With r2SCAN molecular dynamics, we obtain for the recoil ejection of Cl from the surface of Cl/NiAl(110) at a coverage of 4.3 atoms/nm² on the initially bare surface (kick along the outward normal to the Cl atom, which has 1 Cl-Ni and 1 Cl-Al bonds to the surface and is outermost, 0.92 nm² cell at 0 K, one trajectory after a recoil of 4.006 eV) a local moment μ_Cl (within atomic spheres, t = 13.01 fs) of 0.00 μB, a local moment μ_Cl (within atomic spheres, t = 24.18 fs) of 0.00 μB, a local moment μ_Cl (within atomic spheres, t = 39.81 fs) of 0.00 μB, a local moment μ_Cl (within atomic spheres, t = 55.18 fs) of 0.00 μB, a local moment μ_Cl (within atomic spheres, t = 76.79 fs) of 0.00 μB and a local moment μ_Cl (within atomic spheres, t = 100.16 fs) of 0.37 μB.
Calculations on the etch step H(g) → H (on the site's neighbour Si), with the surface's Ge-Si parted (the first reaction of H• near the Si-Si back bond of (*GeF)(*Si)2SiF) on (2×1)-reconstructed Si0.5Ge0.5(100) surface with each dimer atom terminated by one fluorine atom (near the site: one Si that starts bonded to Si at 2.35, Ge at 2.40, Ge at 2.40 and Ge at 2.40 Å, 1.22 nm² cell) with HSE06-D3(BJ)//r2SCAN+rVV10 (remark: not checked against measurements; one random arrangement of the alloy) yield an E_rxn (product minus isolated reactants) of -1.10 eV.
With r2SCAN+rVV10, we obtain for the reaction Si-C + CH3OH → Si-OCH3 + H-C of one molecule with one Si-C bond in non-crystalline SiBCN with 8 atom % H (represented by Si28B24N54C8H10) (at the bond with the lowest transition state found) (remark: barely checked against measurements; the glass is a bond-switching model; this glass's gap and easiest reactions may be those of defects; probably about 0.2 eV too low, to judge by coupled cluster on molecules; the molecule may have easier ways to react; the attacked bond doesn't fully break) a ΔE‡ relative to the molecule's lowest minimum beside the bond of 0.71 eV.
Calculations on Ruddlesden-Popper Sr4Ti3O10 with 4 Ba for Sr in 2 formula units (lowest arrangement found, stress-free, space group I4/mmm, the ideal Ruddlesden-Popper cell's axes a ≤ b, single domain at 0 K and fixed strain) with LDA (remark: the same calculation in r2SCAN+rVV10 missed its lab check; a very soft mode makes the permittivity uncertain along one axis; functionals disagree over twofold along one direction; functionals disagree on whether it's polar) yield a lowest principal static k-value of 41.4, an intermediate principal static dielectric constant of 660 and a largest principal static dielectric constant of 660.
Calculations on an O atom (bonded to 3 In and 1 Ga at 1.87 to 2.41 Å) in amorphous InGaZnO_x (In/Ga/Zn molar ratio 4/1/1) (defect-free, quenched sample 6) with r2SCAN with semicore states (remark: such values missed their lab check; a learned potential made the glass) yield a NQCC C_Q for ¹⁷O of 3.33 MHz.
Calculations on an O atom (bonded to 2 In and 2 Zn; 2.68 Å from the defect) at interstitial H (charge +1; as a hydroxyl; nearest metals Zn at 2.4 Å, In at 2.5 Å, In at 2.6 Å, In at 2.7 Å and Zn at 2.8 Å) in amorphous indium-zinc oxide (2:1 In:Zn) with LAK on r2SCAN geometries (remark: such values missed their lab check; a learned potential made the glass) yield a NQCC C_Q for ¹⁷O of -1.61 MHz.
With LAK on r2SCAN geometries, we obtain for an O atom (bonded to 1 Ga and 3 Zn; 3.35 Å from the defect) at an O vacancy (charge 0; the missing O was bonded to 1 Ga and 3 Zn; nearest metals Zn at 1.6 Å, Zn at 1.7 Å, Ga at 1.8 Å, Zn at 2.3 Å and Zn at 3.5 Å) in amorphous Ga-Zn oxide (Ga:Zn = 1:2) (remark: such values missed their lab check; a learned potential made the glass) a NQCC C_Q for ¹⁷O of 2.30 MHz.
Calculations on loss of tert-butyl from gas-phase Nb(tBu)Cl4 to give NbCl4 with r2SCAN-D4//ωB97X-D3(BJ) (remark: not checked against measurements) yield a BDE(0 K) of 1.12 eV.
Calculations on the reaction O(g) → O(surface) on O-covered Au(111) at a coverage of 3.4 O atoms/nm², starting from the clean surface (0.87 nm² cell) with r2SCAN+rVV10 (remark: this method missed its lab check; a rebuilt layer, which a real surface needn't reach) yield an avg. reaction energy, zero to current coverage of -2.97 eV.
With HSE06 on r2SCAN+rVV10 geometries, we obtain for Ga-Y co-doped wurtzite AlN with 8.33% Ga and 8.33% Y on the cation sites (stress-free, one quasi-random Al40Ga4Y4N48 cell, lowest unconstrained path found for polarization reversal in 48 formula units) (remark: not checked against measurements) an energy barrier to polarisation reversal, ΔEb of 74.4 meV per formula unit.
Calculations on the reaction Hhfac* → hfac* + H* on Al/Cu-terminated θ-CuAl2(101) (Hhfac: hexafluoroacetylacetone (enol), hfac: hexafluoroacetylacetonate) with rev-vdW-DF2 (remark: not checked against measurements; the surface itself rearranges) yield an energy of reaction with all species adsorbed separately of -0.60 eV.
Calculations on Sn substituting for Cu at the coincidence interface of Al-terminated θ-CuAl2(001) with TiN(001) (one solute atom per 0.72 nm², matched at 1:4 surface cells, rotated by 0°, TiN strained by 0.3% and 0.3%) with GGA-PBEsol (remark: not checked against measurements; an idealized interface, with no sites tried inside the TiN; the solute relaxes over 1 Å off that site) yield a lowest segregation energy, referenced to a substitutional site in bulk CuAl2 (negative values favour segregation) of 0.11 eV.
Calculations on ZnF on the (111) surface of platinum with optB88-vdW//rev-vdW-DF2 (remark: the same calculation in rev-vdW-DF2 missed its lab check) yield a formation energy, ΔE_form, using solid Zn, HF gas and H2 gas as references of -1.33 eV.
Calculations on C on Si's site with added H near the interface of HfO2 on Si(001) (3.2 Å into the Si from interface 1, the upper (001) face of Si against HfO2) with HISS (remark: one site in one model; not checked against measurements) yield an energy released on binding a free H atom, with the defect in charge state 0 both before and after of 2.02 eV and an energy gained on binding a free hydrogen atom when the Fermi level lies at the conduction band minimum of silicon of 2.46 eV.
Calculations on the band of the rock of CH3 bonded to N (the highest in wavenumber of 3 such; one mode per cell) at the reacting site after the step SiMe3(NMe2) → SiMe3* + NMe2* on bare GaN(10-10) (1.0 nm² cell) with GGA-PBEsol (remark: not checked against measurements; the product may have lower forms) yield an integrated IR absorption intensity per cell, polarised along the surface normal of 11 km/mol.
With GGA-PBEsol, we obtain for a 5-atom Pt cluster on monolayer MoSe2 (unreacted with the surface) (remark: the same calculation in r2SCAN+rVV10 missed its lab check; the program warned about an electronic state; the flat form may be barely stable, or a saddle) a total energy difference, heaped or upright configuration minus flat-lying configuration of -1.19 eV.
With rev-vdW-DF2, we obtain for N2O* → NO* + N* on Ir(111) at an hfac precoverage of 1.9 nm⁻² (1.61 nm² cell, hfac: hexafluoroacetylacetonate) (remark: not checked against measurements) an energy of reaction with all species adsorbed separately of -1.26 eV.
With transition-state theory on rev-vdW-DF2//r2SCAN+rVV10, we obtain for the etch step (*N)2(*NH)SiH + HF(g) + HF(g) → (*N)2(*NH)SiF + HF(g) + H2(g) (HF replacing H, with a second HF as the proton's relay) on β-Si3N4(0001) with 6.0 Si-H and 6.0 NH per nm² (1.50 nm² cell) (remark: r2SCAN+rVV10 missed its lab check on barriers) a log₁₀[k(25 °C)/s⁻¹] for reaction from the adsorbed complex of -13.3, a log₁₀[k(250 °C)/s⁻¹] for reaction from the adsorbed complex of -2.5 and a log₁₀[k(600 °C)/s⁻¹] for reaction from the adsorbed complex of 3.3.
With rev-vdW-DF2 with HSE06 band edges, we obtain for a H-for-Se substitution in B1 PbSe (with the pure elements as reservoirs) (remark: not checked against measurements) a formation energy with the Fermi level at midgap of 2.32 eV and a defect charge state q (EF at midgap) of 1 e.
With PBE0-D3(BJ) on r2SCAN+rVV10 geometries, we obtain for the reaction Se-Se + H2S → Se-SH + H-Se of one molecule with one Se-Se bond in GeSe2 (amorphous) (at one 2.34 Å bond picked for a low transition state, with the attacked Se bonded to 1 Se and 1 Ge, and the leaving Se to 1 Se and 1 Ge at an angle of 102° to the bond) (remark: a learned potential made the glass) a computed Eg (Γ point, unreacted cell without the molecule) of 2.39 eV, a computed Γ-point electronic gap of the cell in the initial state (molecule in place, not yet reacted) of 2.40 eV, a computed Eg(Γ) at the transition state of 2.23 eV and a computed Γ-point band gap of the product supercell of 2.43 eV.
Calculations on the etch step (*NH)(*O)Si(OH)2 + H2O(g) → (*O)Si(OH)3 + *NH2 (H2O breaking the Si-N back bond; once the site has reacted with 1 H2O) on non-crystalline Si2N2O with functional groups at areal densities of 1.7 nm⁻² (NH2), 3.4 nm⁻² (OH) and 3.4 nm⁻² (NH) (at the Si that starts bonded to O at 1.62, O at 1.63, O at 1.66 and N at 1.71 Å, whose 1.71 Å bond breaks, 1.18 nm² cell) with transition-state theory on RPBE//r2SCAN+rVV10 (remark: r2SCAN+rVV10 missed its lab check on barriers; its edge-sharing tetrahedra may be unusually reactive; one patch of a glass that a learned potential made; one site of one small amorphous model; the surface is metastable, as it has a lower form) yield a decadic logarithm of the barrier-crossing frequency per vacant site in s⁻¹ from the gas at 1 Torr and 250 °C of -14.9, a decadic logarithm of the barrier-crossing frequency per vacant site in s⁻¹ from the gas at 1 Torr and 600 °C of -8.1, a log₁₀[k(25 °C)/s⁻¹] for reaction from the adsorbed complex of -23.4, a log₁₀[k(250 °C)/s⁻¹] for reaction from the adsorbed complex of -8.1 and a log₁₀[k(600 °C)/s⁻¹] for reaction from the adsorbed complex of 0.0.
With HSE, we obtain for missing oxygen atom in amorphous In-Ga-Sn oxide with In, Ga and Sn in the atomic ratio 4:1:1 (Fermi level at the conduction band minimum, against ½O2) (remark: a learned potential made the glass; not checked against measurements; some of its traps are shallow in r2SCAN, and may ionise in a larger cell) a standard deviation of the formation energy over sites, charge state 0 of 0.47 eV.
With PBEsol on HSE06 geometries, we obtain for a N-for-O substitution neighboring a N-for-O substitution in cubic Y2O3 (Ia-3, #206) (charge +2, spin 1, about C2 symmetry, nucleus: O with 4 Y at 2.20 to 2.35 Å, 4.61 Å from the atom with the most spin, mean of 2 alike) a ¹⁷O hyperfine coupling (Axx + Ayy + Azz)/3 of -1.21 MHz, an anisotropic ¹⁷O hyperfine coupling constant b (A∥ = a + 2b) of -0.46 MHz, an electric quadrupole interaction constant eQV_zz/h of O-17 of -0.77 MHz and a ∫(ρ↑ − ρ↓) dV over the atom's Voronoi cell of 0.006 electrons.
Calculations on gaseous P(OH)2 (name: dihydroxophosphorus) with binary-encounter-Bethe (BEB) theory on G0W0 levels//ωB97X-D3(BJ) (remark: not checked against measurements) yield an electron impact energy at maximum σ_ion of 80 eV.